compound & space group & case & theory & remark & result & observed \\
\hline
Cu3Se2 & P-42_1m & - & PBEsol & - & shear elastic modulus 23 GPa; Young's modulus (Y) 63 GPa & - \\
ordered Sr0.5Ca0.5P & P-62m & temperature: 1200 & PET-MAD & - & maximum minus minimum axial CTE (300–1200 K, uMLIP MD) 4.8 ppm/K & - \\
Bi12SnO20 & I23 & - & r2SCAN & - & shear elastic modulus 33.8 GPa; Young's modulus (Y) 85.3 GPa & - \\
orthorhombic LaFeO3 & Pnma & start: r²SCAN & spin-polarised G₀W₀@r2SCAN (with PBEsol+U's spin-orbit coupling added) & - & r2SCAN+G0W0 band gap with SOC 2.83 eV; conduction band edge spin splitting (r2SCAN+G0W0 with SOC) 0.00 eV; onset of unoccupied d states measured from the conduction band bottom (G0W0+SOC, r2SCAN starting point) 0.00 eV & - \\
B1 yttrium monobismuthide(100) surface & - & - & r2SCAN+D4 & - & surface energy σ 0.63 J/m^2 & - \\
KMo3Te3 & P6_3/m & - & r2SCAN & - & formation enthalpy -0.59 eV per atom & - \\
LiPN2 & I-42d & - & a photovoltaic cell's simulation (drift-diffusion, with HSE06's gap and AMSET on r2SCAN's bands) & - & solar-to-electric conversion efficiency 0 % & - \\
Pb15TiO17 & Pmm2 & - & r2SCAN+rVV10 & - & compression modulus 39 GPa & - \\
LiAlSe2 & Pna21 & - & diffusion Monte Carlo on cohesion (with LDA's fixed nodes) & - & DMC cohesive energy 3.90 eV per atom & - \\
LiCaP & P-6m2 & - & r2SCAN & - & shear elastic modulus 33 GPa; Young's modulus (Y) 81 GPa & - \\
BiAl(BO3)2 & R-3 & (10-14) surface & r2SCAN & - & surface energy σ 0.63 J/m^2 & - \\
CeCu2Si2 & I4/mmm & - & r2SCAN & - & highest magnetic moment on any atom 0.80 Bohr magnetons; net magnetization 0.00 T; magnitude of the spin polarisation of the Fermi-level density of states 0.00 %; energy of the lowest non-ferromagnetic order relative to the ferromagnetic state -10 meV per magnetic atom & ordered moment 0.1 μB (ThCr2Si2 type, for Ce, incommensurate spin-density-wave order, neutron diffraction) \\
monoclinic Cu2SiS3(010) surface & - & - & r2SCAN & - & surface energy σ 0.49 J/m^2 & - \\
lead polonide & Fm-3m & - & the RPA on formation and cohesion (on r2SCAN's orbitals) & - & RPA cohesive energy 2.96 eV per atom; RPA formation energy -0.332 eV per atom & - \\
Zr6Os7Ga16 & I4mm & - & r2SCAN & - & calculated energy gap 0.00 eV & - \\
B2 TiOs & - & - & r2SCAN & - & shear elastic modulus 147 GPa; Young's modulus (Y) 372 GPa & - \\
petedunnite (CaZnSi2O6) & C2/c & (11-1) surface plane & r2SCAN & - & surface energy σ 1.04 J/m^2 & - \\
Zn2AsI & I-42d & - & r2SCAN & - & compression modulus 40 GPa & - \\
Fe3NiP2 & Pmc2_1 & - & r2SCAN & the magnetic order is undecided & highest magnetic moment on any atom 2.47 Bohr magnetons; net magnetization 0.73 T; magnitude of the spin polarisation of the Fermi-level density of states 60 %; energy of the lowest non-ferromagnetic order relative to the ferromagnetic state 2 meV per magnetic atom & - \\
Fe5Ga2Si & I4/mmm & - & r2SCAN+DMFT at 600 K with a fixed double counting & - & magnetic-ion contribution to the states at the poorer edge of the DMFT gap (0 if there is no gap or a wide band sets it) 0.00 %; average long-lived magnetic moment of the Fe atoms from DMFT 1.35 Bohr magnetons & - \\
NaScSnO4 & Pmc21 & - & r2SCAN & - & ρ 4.99 g cm⁻³; energy relative to competing phases 6 meV/atom; atomization energy per atom 5.41 eV per atom & - \\
mullite-type Bi2Fe2Al2O9 & - & - & r2SCAN+U & - & compression modulus 108 GPa & - \\
Li4RuH5 & I4/m & - & PBEsol & - & atomic volume 7.8 A^3/atom & - \\
AlSiCN & Pmc21 & - & AFQMC on cohesion (against r2SCAN) & - & AFQMC correction to the cohesive energy 0.03 eV per atom & - \\
MgZr4Co2In4 & P2/m & - & r2SCAN & - & ρ 7.17 g cm⁻³; energy relative to competing phases 39 meV/atom; atomization energy per atom 4.30 eV per atom; total density of states (TDOS) at E_F 0.52 per eV per atom & - \\
C3H8S2 & P2_1/c & - & r2SCAN+D4 & - & lattice energy (E_latt) 65.9 kJ/mol & - \\
Cs2V5O13 & I4mm & - & r2SCAN+U & - & formation enthalpy -2.42 eV per atom & - \\
ordered Ga0.5Al0.5Sb & R3m & - & GW (G₀W₀@HSE06) & - & calculated energy gap 1.25 eV & - \\
Ti2NbB4 & Immm & - & r2SCAN & - & ρ 5.54 g cm⁻³; energy relative to competing phases 36 meV/atom; atomization energy per atom 6.74 eV per atom; total density of states (TDOS) at E_F 0.29 per eV per atom & - \\
Ag2MgScF7 & Imm2 & - & r2SCAN & - & formation enthalpy -3.02 eV per atom & - \\
Sc4Fe3Ga16 & P4/mmm & - & r2SCAN+DMFT at 600 K with a fixed double counting & - & magnetic-ion contribution to the states at the poorer edge of the DMFT gap (0 if there is no gap or a wide band sets it) 0.00 %; average long-lived magnetic moment of the Fe atoms from DMFT 0.65 Bohr magnetons & - \\
Ca3Co2O7 & Cmc2_1 & - & r2SCAN & - & calculated energy gap 0.44 eV & - \\